Simulation summary

The (11-20) surface of In2Al3P5 (R3m) (8.0 Å film) was studied in r²SCAN (remark: doubtful: it includes the strain energy of another functional's geometry), where its specific surface energy equals 0.83 J m⁻².

Zr2Ga(10-10) (P63/mmc) (film thickness 16.7 Å) was studied in r2SCAN+D3(BJ), where its specific surface energy equals 2.34 J m⁻².

The (100) surface of Cd3Zn3S4Se2 (C2) (6.0 Å film) was studied in GGA-PBEsol, where its specific surface energy equals 0.43 J m⁻².

The (001) surface of SnO2 (Pnma) (5.6 Å film) was studied in PBEsol+D3 (remark: doubtful: it includes the strain energy of another functional's geometry), where its specific surface energy equals 0.95 J m⁻².